Calculated properties

Calculations on the (100) facet of Pd₄AuSn (C2/m) (film 12.5 angstroms in thickness) with PET-OMAD-S (machine-learned potential) yield a surface energy of 1.60 J/m2.

With r2SCAN meta-GGA, we obtain for the (010) surface of LaGa3 (C2/m) (10.6 Å film) a surface energy of 1.01 J/m2.

Calculations on the (100) facet of scandium sesquitelluride (Fddd) (film 4.1 angstroms in thickness) with mBEEF (remark: doubtful: it includes the strain energy of another functional's geometry) yield a surface energy of 0.51 J/m2.

Calculations on the (100) facet of BaNi₃Ga₂ (P1̄) (film 8.2 angstroms in thickness) with r2SCAN meta-GGA yield a surface energy of 1.14 J/m2.

With SevenNet-l3i5 (machine-learned potential), we obtain for the (010) facet of NiV₂Se₄ (C2/m) (film 8.3 angstroms in thickness) a surface energy of 0.49 J/m2.

With r²SCAN+SOC, we obtain for the (100) facet of TiBi₂ (Fddd) (film 7.2 angstroms in thickness) (remark: doubtful: it includes the strain energy of another functional's geometry) a surface energy of 0.64 J/m2.

Calculations on the (11-20) surface of HfTi2C2 (R-3m) (9.4 Å film) with DFT (PBEsol) yield a surface energy of 3.04 J/m2.

With HISS, we obtain for the (110) surface of FeCoNi4 (Pmm2) (8.0 Å film) (remark: doubtful: it includes the strain energy of another functional's geometry) a surface energy of 1.34 J/m2.

With PET-MAD-S 1.6 (machine-learned potential), we obtain for the (112̄0) facet of ordered Mg₀.₈Cd₀.₂Te (R3m) (film 6.8 angstroms in thickness) a surface energy of 0.39 J/m2.

Calculations on the (100) facet of AcZn₂VN₄ (I4̄2m) (film 8.0 angstroms in thickness) with r²SCAN+SOC (remark: doubtful: it includes the strain energy of another functional's geometry) yield a surface energy of 1.47 J/m2.

Calculations on the (001) facet of lacunar spinel V₄GaSe₈ (F4̄3m) (film 10.0 angstroms in thickness) with HSE06 hybrid DFT (remark: doubtful: it includes the strain energy of another functional's geometry) yield a surface energy of -0.09 J/m2.

Calculations on the (001) surface of YCu4 (I4/mmm) (8.9 Å film) with DFT (PBEsol) yield a surface energy of 1.31 J/m2.

Calculations on the (10-11) surface of Ca3N2 (P-3m1) (14.8 Å film) with r²SCAN+D3(BJ) (remark: doubtful: it includes the strain energy of another functional's geometry) yield a surface energy of 0.98 J/m2.

Calculations on the (100) facet of HfPtNiZn (I4̄m2) (film 4.0 angstroms in thickness) with r2SCAN meta-GGA yield a surface energy of 1.92 J/m2.

With r2SCAN meta-GGA, we obtain for the (100) facet of RbKPtTe₂ (Imm2) (film 8.0 angstroms in thickness) a surface energy of 0.71 J/m2.

Calculations on the (010) facet of TlGeI₃ (Pnma) (film 4.3 angstroms in thickness) with DFT (PBEsol) yield a surface energy of 0.13 J/m2.

Calculations on the (010) facet of Ag₂CrGaF₈ (Cmmm) (film 11.4 angstroms in thickness) with HSE06 hybrid DFT yield a surface energy of 0.07 J/m2.

With DFT (PBEsol), we obtain for the (10-11) surface of In2Te3 (R-3c) (9.2 Å film) (remark: doubtful: the cells may differ in a second way, such as a distortion that only some of them made, so their differences needn't come from the stated change) a surface energy of 0.05 J/m2.

Calculations on the (112̄0) facet of Pt₃Cu₄Al (R3m) (film 6.8 angstroms in thickness) with PET-OMAD-S (machine-learned potential) yield a surface energy of 1.79 J/m2.

With HISS, we obtain for the (101) facet of La₄YSn₃ (I4/mcm) (film 13.9 angstroms in thickness) (remark: doubtful: it includes the strain energy of another functional's geometry) a surface energy of 0.92 J/m2.

Calculations on the (110) facet of plutonium diantimonide (Cmce) (film 8.6 angstroms in thickness) with rVV10 (remark: doubtful: it includes the strain energy of another functional's geometry) yield a surface energy of 0.66 J/m2.

Calculations on the (001) facet of DyNiIn₂ (Cmcm) (film 7.4 angstroms in thickness) with SevenNet-l3i5 (machine-learned potential) yield a surface energy of 0.86 J/m2.

With DFT (PBEsol), we obtain for the (100) surface of CaIn2Ga2 (I4/mmm) (9.1 Å film) a surface energy of 0.58 J/m2.

With r²SCAN+rVV10, we obtain for the (100) surface of HfZrGa2 (I-4m2) (9.6 Å film) a surface energy of 2.38 J/m2.